Within optB88-vdW//rev-vdW-DF2, the reaction CH3NHCH2CH* → CH3NHCH2C* + H* on Ni(111) (remark: not checked against measurements) is found to have a reaction energy (each species adsorbed separately) of -0.21 eV.